ordered Zr0.5Ti0.5O2 (space group R-3m)
functional: rigid-ion Morse (force field)
volume: 10.5 Å³ per atom